First-principles data

r²SCAN + transition-state theory gives H interstitial defect in amorphous Ga2O3 (model 5 (180 atoms/cell)) (remark: a learned potential made the glass; the activation energy is too high, to judge by measurements) a log10 of the defect's diffusivity in cm²/s (at 100 °C, Fermi level at the conduction band minimum, with trapping at charge -1) of -19.0, a log10 of the defect's diffusivity in cm²/s (at 200 °C, Fermi level at the conduction band minimum, with trapping at charge -1) of -15.3 and a log10 of the defect's diffusivity in cm²/s (at 300 °C, Fermi level at the conduction band minimum, with trapping at charge -1) of -12.9.